First-principles data

transition-state theory on optB88-vdW//r2SCAN+rVV10 run on clean Ru(0001) surface, reaction Hf(NMe2)4 → Hf(NMe2)3* + NMe2* (Hf(NMe2)4 = tetrakis(dimethylamido)hafnium) at a full inhibitor layer of methoxytrimethylsilane (bound by SiMe3(OMe) → SiC4H11O* + ½ H2; 2.5 per nm²), less one molecule per cell,, surface cell area 1.57 nm², p = 10 Pa (remark: not checked against measurements; from a constrained structure, not a true saddle; with estimated vibrations) finished: common logarithm of the forward reaction rate coefficient (per second, from the adsorbed state) at 250 °C = 9.1
HSE06 run on argutite (germanium dioxide), missing germanium atom, charge -2, spin 1, about Ci symmetry, nucleus: Ge with 6 O at 1.74 to 1.96 Å, 1.9 Å from the atom with the most spin, mean of 2 alike (remark: the isotropic part lacks core polarization) finished: a_iso(⁷³Ge) = 5.47 MHz, ⁷³Ge dipolar hyperfine constant T (A∥ = a_iso + 2T) = 0.14 MHz
transition-state theory on HSE06-D3(BJ)//r2SCAN+rVV10 run on (0001)-oriented β-Si₃N₄ covered by NH₂ and NH species at respective areal densities of 6.0 and 6.0 per nm², etch step (*N)2SiF2 + H2S(g) → (*N)SiF2(SH) + *NH (H2S breaking the Si-N back bond; once the site has reacted with 1 HF; the site also has a dative bond to *NH2), lateral cell size: 1.50 nm² (remark: r2SCAN+rVV10 missed its lab check on barriers) finished: log₁₀[r(1 Torr, 25 °C)/s⁻¹] for reaction from the gas phase (r per free site) = -41.6, log₁₀[r(1 Torr, 250 °C)/s⁻¹] for reaction from the gas phase (r per free site) = -23.1, log₁₀[r(1 Torr, 600 °C)/s⁻¹] for reaction from the gas phase (r per free site) = -13.0, log10 of the forward rate constant (s⁻¹) at 25 °C, starting from the adsorbed reactant = -38.2, log10 of the forward rate constant (s⁻¹) at 250 °C, starting from the adsorbed reactant = -17.1, log10 of the forward rate constant (s⁻¹) at 600 °C, starting from the adsorbed reactant = -5.8
DD-r2SCAN + one-dimensional multiphonon theory with HSE06 coupling run on alpha-Al2O3 (R-3c), P on Al's site, net spin 0 μB at charge +2 and 1 μB at charge +1 (remark: one charge is never the lowest (negative U); the carrier changes its orbital on the way; from an extrapolated curve; near or past the s-wave limit, so it only shows fast capture; such values missed their lab check badly, and real capture can be far faster) finished: σ_n(T = 300 K) for direct multiphonon capture of an electron at a defect of charge +2 = 7.9e-13 cm²
ωB97M-V//ωB97X-D3(BJ) run on gaseous CoOI2, name: diiodooxocobalt (remark: a ground state's spin is unsure) finished: electronic energy difference E(quartet) − E(sextet) = 0.02 eV
PBEsol ΔSCF on r2SCAN+rVV10 geometries run on α-cristobalite SiO₂(101) with 4.9 Q³ silanols/nm², O atom (in C7H19HfN2O; bonded to C and Hf; accepting an H bond from O) of the adsorbed product of the step O-Hf(NEtMe)3* + MeOH → O-Hf(NEtMe)2(OMe)* + HNEtMe (earlier: Hf(NEtMe)4 binds at O-H and loses NEtMe as HNEtMe), surface coverage 0.61 nm⁻² (remark: not checked against measurements; the product may have lower forms) finished: O 1s XPS chemical shift referenced to gaseous methanol (O bonded to H and C) = -2.29 eV
DD-PBE0 run on an O vacancy in amorphous InGaZnO4 of low density (5.53 g/cm³) (remark: a learned potential made the glass; not checked against measurements; in r2SCAN it would probably ionise first at most sites; a larger cell would probably lower r2SCAN's barrier at most sites) finished: site-to-site standard deviation of the minimum single-hop vacancy migration barrier, q = 0 = 0.87 eV
RPBE//r2SCAN+rVV10 run on H-passivated Si(001)-(2×1) with one Sn atom immediately below the reaction site, reaction H* + H* → H2(g) (recombinative desorption) at neighbouring atoms of two dimers in one row (Si-H and Si-H), 2.36 nm² simulation cell (remark: r2SCAN+rVV10 missed its lab check on barriers) finished: reaction barrier = 2.13 eV, E_b,rev referenced to the adsorbed products = 0.01 eV, overall energy barrier including desorption (largest rise from any state to a later one) = 2.13 eV
HSE06 run on polar Pca2₁ phase of HfO₂ with 37.5 cat.% Ce, stress-free, Hf₂₀Ce₁₂O₆₄ SQS supercell, one configuration (remark: not checked against measurements; the polar phase is strongly distorted) finished: average high-frequency dielectric constant ε_∞ = 4.84
PBEsol ΔSCF on r2SCAN+rVV10 geometries run on (101̄0)-oriented GaN whose outermost Ga atoms each carry one NH₂ and whose outermost N atoms each carry one H, C atom (in C3H9Si; bonded to 3 H and Si; one of 3 alike) of the adsorbed product of the step N-H* + SiMe3(NMe2) → N-SiMe3* + HNMe2, surface coverage 1.01 nm⁻² (remark: its lab check passed, but had no case like this; the product may have lower forms) finished: C 1s XPS binding energy referred to the vacuum level of the surface before adsorption and calibrated to a single measured peak = 288.26 eV
vdW-DF2 run on CF₄ on a distorted clean cubic TaN(100) surface, molecularly adsorbed at 0.65 per nm² (remark: the same calculation in r2SCAN+rVV10 missed its lab check; the thin slab distorts; the surface is metastable, as it has a lower form; at best metastable, as a reacted form is lower in r2SCAN+rVV10) finished: adsorbate binding energy E_b (more negative = stronger binding) = -0.20 eV
RPBE ΔSCF on r2SCAN+rVV10 geometries run on bare TiN(100) surface, F atom (bonded to Ti of the surface) of reacted hexafluorobutadiene (split into C4F5 (on Ti) and F (on Ti)), surface coverage 0.86 nm⁻² (remark: not checked against measurements; other products may be lower) finished: F 1s binding energy plus the adsorbate-free surface's work function, minus the 1s binding energy of F bonded to C in gaseous C₄F₆ at 1.35 Å from its heavy neighbor = -7.06 eV
r²SCAN run on Nb4N3 (I4/mmm), Al migration by the vacancy mechanism, on Nb's site, paired with a vacancy of Nb (remark: this method missed its lab check) finished: extrinsic diffusion activation energy (fixed vacancy concentration) = 3.34 eV
RPBE//rev-vdW-DF2 run on the reaction HCl* → Cl* + H* on Si-terminated PtSi(011) (axes b < a < c) finished: activation barrier relative to the adsorbed reactant = 0.15 eV, apparent activation energy relative to the gas-phase reactant = 0.20 eV
LDA on r2SCAN+rVV10 geometries run on unsupported 6-cation-layer ZrO₂ (001) slab cleaved from the antipolar Pbca phase, top and bottom surfaces each with 2 H₂O added per 53 Å², Miller indices of the 10.1 × 5.3 × 5.1 Å cell (remark: not checked against measurements) finished: energy with respect to the bulk monoclinic (P21/c) phase and isolated H₂O at 0 K = 155.9 meV per cation, parent-crystal ΔE vs. bulk monoclinic (P21/c) = 26.4 meV per cation
HSE06 on r2SCAN geometries run on Si3Ge (P-4m2) with N on 12.5% of the Ge sites (1.5×10²¹ cm⁻³), ordered alloy, periodic array of neutral dopants, at the undoped r2SCAN lattice, site symmetry m, no spin-orbit coupling (remark: not checked against measurements; another form is close in energy, and other methods may prefer it; the conduction band edge is ill-defined) finished: shift on doping of the fourth-lowest level into which the conduction band edge splits (majority spin) = 0.790 eV, spectral weight of the fourth-lowest level into which the conduction band edge splits (majority spin) = 19 %